## BiZrO4 (P-1)
r2SCAN results
elastic constant (C24): 21.2 GPa
elastic constant (C25): -1.7 GPa
elastic constant (C26): -20.1 GPa
elastic constant (C34): 9.2 GPa
elastic constant (C35): -11.9 GPa
elastic constant (C36): -7.3 GPa

## PdIrTe4 (P2/m)
r²SCAN+rVV10 results
elastic constant (C44): 31.8 GPa
elastic constant (C55): 29.5 GPa
elastic constant (C66): 26.9 GPa
elastic constant (C15): -5.8 GPa
elastic constant (C25): 6.5 GPa
elastic constant (C35): -25.4 GPa

## Fe4GeO8 (C2/m)
r²SCAN+U results
elastic constant (C11): 205 GPa
elastic constant (C12): 121 GPa
elastic constant (C13): 119 GPa
elastic constant (C22): 317 GPa
elastic constant (C23): 128 GPa
elastic constant (C33): 277 GPa

## YCo2Zn3 (Imma)
r2SCAN results
elastic constant (C11): 181 GPa
elastic constant (C12): 74.8 GPa
elastic constant (C13): 76.9 GPa
elastic constant (C22): 176 GPa
elastic constant (C23): 68.9 GPa
elastic constant (C33): 175 GPa

## ordered W0.5Mo0.5Se2 (P-3m1)
r²SCAN+rVV10 results
elastic constant (C11): 194 GPa
elastic constant (C12): 44.0 GPa
elastic constant (C13): 11.1 GPa
elastic constant (C33): 48.5 GPa
elastic constant (C44): 15.9 GPa
elastic constant (C14): 0.0 GPa

## Sc4Co3Ir (Pmmm)
r2SCAN results
elastic constant (C44): 75.4 GPa
elastic constant (C55): 70.1 GPa
elastic constant (C66): 71.1 GPa

## Y2MnCuC (P4/mmm)
r2SCAN results
elastic constant (C11): 208 GPa
elastic constant (C12): 31.0 GPa
elastic constant (C13): 31.1 GPa
elastic constant (C33): 229 GPa
elastic constant (C44): 45.3 GPa
elastic constant (C66): 45.5 GPa

## Ir3Si5 (P21/c)
r2SCAN results
elastic constant (C11): 376 GPa
elastic constant (C12): 113 GPa
elastic constant (C13): 116 GPa
elastic constant (C22): 353 GPa
elastic constant (C23): 127 GPa
elastic constant (C33): 393 GPa

## Mn5CuAl6 (Cmmm)
r2SCAN results
elastic constant (C44): 114 GPa
elastic constant (C55): 117 GPa
elastic constant (C66): 87.7 GPa

## Ba2Zn7F18 (P-1)
r2SCAN results
elastic constant (C11): 124 GPa
elastic constant (C12): 61.8 GPa
elastic constant (C13): 62.1 GPa
elastic constant (C22): 126 GPa
elastic constant (C23): 57.5 GPa
elastic constant (C33): 107 GPa

## Nb3Au2N (P4132)
r2SCAN results
elastic constant (C11): 351 GPa
elastic constant (C12): 169 GPa
elastic constant (C44): 101 GPa

## TaW4Mo (P21/m)
r2SCAN results
elastic constant (C44): 139 GPa
elastic constant (C55): 151 GPa
elastic constant (C66): 150 GPa
elastic constant (C15): -0.7 GPa
elastic constant (C25): 19.0 GPa
elastic constant (C35): -17.8 GPa

## HgCdSe2 (Cm)
r²SCAN+rVV10 results
elastic constant (C46): 5.2 GPa

## Y2Pd5Sn2 (P4/mmm)
r2SCAN results
elastic constant (C11): 135 GPa
elastic constant (C12): 87.3 GPa
elastic constant (C13): 108 GPa
elastic constant (C33): 157 GPa
elastic constant (C44): 40.6 GPa
elastic constant (C66): 38.0 GPa

## Y3CuSe2 (C2/m)
r2SCAN results
elastic constant (C46): 18.3 GPa

## VP3O9 (Cc)
r²SCAN+U results
elastic constant (C46): 4.0 GPa

## rubidium pentasulfide (P212121)
r²SCAN+rVV10 results
elastic constant (C44): 6.7 GPa
elastic constant (C55): 7.1 GPa
elastic constant (C66): 8.5 GPa

## CaFeSiO5 (C2/c)
r²SCAN+U results
remark: elastically unstable
elastic constant (C44): -38.9 GPa
elastic constant (C55): 79.4 GPa
elastic constant (C66): 60.6 GPa
elastic constant (C15): 30.8 GPa
elastic constant (C25): 44.2 GPa
elastic constant (C35): -4.8 GPa

## KCuCrF6 (P21/c)
r²SCAN+U results
elastic constant (C46): -0.2 GPa

## FrMnBr3 (P63/mmc)
r²SCAN+U+rVV10 results
elastic constant (C11): 32.9 GPa
elastic constant (C12): 11.5 GPa
elastic constant (C13): 6.7 GPa
elastic constant (C33): 45.5 GPa
elastic constant (C44): 5.4 GPa

## C12H28N6NiS2 (P-1)
r²SCAN+rVV10 results
elastic constant (C44): 4.7 GPa
elastic constant (C55): 6.3 GPa
elastic constant (C66): 7.8 GPa
elastic constant (C14): 0.2 GPa
elastic constant (C15): -1.0 GPa
elastic constant (C16): 2.3 GPa

## Zr2Ni (C2/m)
r2SCAN results
elastic constant (C44): 46.9 GPa
elastic constant (C55): 58.6 GPa
elastic constant (C66): 30.8 GPa
elastic constant (C15): -4.0 GPa
elastic constant (C25): 3.3 GPa
elastic constant (C35): 12.8 GPa

## LuTl3 (Pm-3m)
r2SCAN results
elastic constant (C11): 64.9 GPa
elastic constant (C12): 49.2 GPa
elastic constant (C44): 18.0 GPa

## Sr2MnPt2 (Immm)
r2SCAN results
elastic constant (C11): 128 GPa
elastic constant (C12): 58.9 GPa
elastic constant (C13): 41.2 GPa
elastic constant (C22): 113 GPa
elastic constant (C23): 38.8 GPa
elastic constant (C33): 103 GPa

## La2CoP (Amm2)
r2SCAN results
elastic constant (C44): 30.1 GPa
elastic constant (C55): 29.4 GPa
elastic constant (C66): 45.1 GPa

## Ta3S4 (C2/m)
r2SCAN results
elastic constant (C46): 23.2 GPa

## Y3Ir2Sn4 (C2/m)
r2SCAN results
elastic constant (C11): 117 GPa
elastic constant (C12): 86.7 GPa
elastic constant (C13): 43.0 GPa
elastic constant (C22): 166 GPa
elastic constant (C23): 47.8 GPa
elastic constant (C33): 187 GPa

## SrPt2In (R-3m)
r2SCAN results
elastic constant (C11): 152 GPa
elastic constant (C12): 76.1 GPa
elastic constant (C13): 23.8 GPa
elastic constant (C33): 84.6 GPa
elastic constant (C44): 18.7 GPa
elastic constant (C14): -0.1 GPa

## ZrVIr (Imma)
r2SCAN results
elastic constant (C44): 99.1 GPa
elastic constant (C55): 75.8 GPa
elastic constant (C66): 73.6 GPa

## K3Ba2UO6 (C2/m)
r²SCAN+U results
elastic constant (C46): -4.1 GPa

## La2YSc (C2/m)
r2SCAN results
elastic constant (C46): 11.4 GPa

## MgZrZn11 (C2/m)
r2SCAN results
elastic constant (C44): 80.1 GPa
elastic constant (C55): 71.7 GPa
elastic constant (C66): 69.6 GPa
elastic constant (C15): -0.1 GPa
elastic constant (C25): -3.8 GPa
elastic constant (C35): 1.2 GPa